Computed values

In the lab, unstrained CoFe (Pm-3m) shows a saturation moment per atom of 2.42 μB (ordered alloy). Calculations on CsCl-type CoFe (uniaxial strain ∥ [001]: +1.6%, transverse dimensions constant) with WC yield a magnetic moment per atom of 2.24 μB/atom.